W3VTa2 [P4/mmm], neutral O interstitial defect, 24-atom cell, μi = μi(pure element)
functional: r2SCAN+rVV10
remark: doubtful
defect formation energy: -0.83 eV

Zn7MgS5Se3 [P3m1], neutral antisite S on the Se sublattice (site 3 of 3), 48-atom cell, μi = μi(pure element)
functional: DFT-PBEsol
defect formation energy: -0.36 eV

Cs2Sr2AsBi [P4mm], neutral native As interstitial, 24-atom cell, μi = μi(pure element)
functional: DFT-PBEsol
defect formation energy: 0.40 eV

InGa7As8 [Pm], neutral H interstitial, 32-atom cell, from the pure elements
functional: DFT (LDA)
remark: doubtful: it includes the strain energy of another functional's geometry
defect formation energy: 1.25 eV

Ga4CoRuSc3 [P3], neutral Sc vacancy, 27-atom cell, μi = μi(pure element)
functional: PET-OMat-S (machine-learned potential)
defect formation energy: 3.00 eV

AlIn5As6 [P-1], neutral In vacancy (site 3 of 3), 36-atom cell, μi = μi(pure element)
functional: DFT (r2SCAN)
defect formation energy: 1.41 eV

InPdPtZr [F-43m], neutral antisite Zr on the Pt sublattice, 32-atom cell, μi = μi(pure element)
functional: r2SCAN+SOC
remark: doubtful: it includes the strain energy of another functional's geometry
defect formation energy: 2.38 eV

Cu2SiSe3 [Imm2], neutral antisite Se on the Cu sublattice, 30-atom cell, μi = μi(pure element)
functional: hybrid DFT (HSE06)
remark: doubtful: it includes the strain energy of another functional's geometry
defect formation energy: 2.79 eV

InAlS2 [I4/mcm], neutral Al interstitial, 32-atom cell, from the pure elements
functional: DFT-PBEsol
defect formation energy: 2.40 eV

In7P2As2Sb3 [P1], neutral In vacancy (site 1 of 7), 28-atom cell, μi = μi(pure element)
functional: MACE-MPA-0 (machine-learned potential)
defect formation energy: 1.84 eV

ZnRh2Nb [I4/mmm], neutral antisite Nb on the Zn sublattice, 32-atom cell, μi = μi(pure element)
functional: DFT (r2SCAN)
defect formation energy: 1.18 eV

TlMo2O2Cl7 [Pmmn], neutral Cl vacancy (site 2 of 3), 24-atom cell, from the pure elements
functional: DFT (LDA)
remark: doubtful: it includes the strain energy of another functional's geometry
defect formation energy: 2.34 eV